Calculated properties

the AlCu2Pd(110) surface in #216 (8.3 Å thin film) was studied in TM (remark: doubtful: it includes the strain energy of another functional's geometry), where its E_surf equals 1.85 J/m2.
Within DFT (LDA), S substituting for P (SP) (site 1 of 3) in Co12Y2P7 in #174 (1/14 substitution) (remark: doubtful: the cells may differ in a second way, such as a distortion that only some of them made, so their differences needn't come from the stated change) is found to have a density of states within about 0.4 eV of the Fermi energy of 0.790 states/eV per atom, a spin polarization near the Fermi level of -6.68 %, a net magnetic moment of the simulation cell (spin only) of 8.351 μB and a largest atomic spin magnetic moment of 0.621 μB.
Nb5Ta4 in #139 was studied in DFT-PBEsol, where its lowest zone-centre optic mode frequency (negative when imaginary) equals 94.06 1/cm.
A neutral vacant Pt site (VPt) (site 5 of 5) in Pt14CoMo in #123 (simulation box of 32 atoms) was studied in DFT-r2SCAN, where its average outward relaxation of the first-neighbor shell around the defect equals -0.065 Å and its maximum atomic displacement in the host lattice equals 0.102 Å.
Within DFT-HSE06, Ag substituting for Ru in RuZnSn4 in I4/mcm (1 in 4) is found to have a density of states within about 0.4 eV of the Fermi energy of 0.353 states/eV per atom.
Mn4Fe2PtNi3 in P4mm was studied in DFT-r2SCAN (remark: doubtful: it relaxed to a cell whose proportions differ from the given one's by over 8%), where its density of states within about 0.2 eV of the Fermi energy equals 0.621 states/eV per atom, its spin polarization near the Fermi level equals -56.09 %, its G_VRH equals 73.94 GPa, its E_Hill equals 190.5 GPa, its C11 equals 255.8 GPa and its C12 equals 79.42 GPa.
Within PBEsol+U, N substituting for O (NO) (5-fold site) in AlFeLa2O6 in #12 (N doping level: 4.17%) is found to have a calculated width of the largest electronic gap close to EF of 1.055 eV and a calculated gap between the highest occupied and lowest unoccupied levels of 1.055 eV.
Cr substituting for Ta (CrTa) in Ta2N (tantalum heminitride) in #162 (1/18 substitution) was studied in DFT-PBEsol, where its density of states within about 0.4 eV of the Fermi energy equals 0.435 states/eV per atom, its spin polarization near the Fermi level equals 4.44 %, its net magnetic moment of the simulation cell (spin only) equals 0.707 μB and its largest atomic spin magnetic moment equals 0.640 μB.